{"formula": "BaSr3Au4", "sg": "Im-3m", "xc": "r2SCAN", "interband ε2 (3 eV)": 5.0, "interband ε2 (5 eV)": 5.5}